Sr3La4O9 in R3
functional: HLE16
calculated maximum bandgap in the neighbourhood of the Fermi energy: 2.126 eV
calculated energy gap between occupied and unoccupied states: 2.126 eV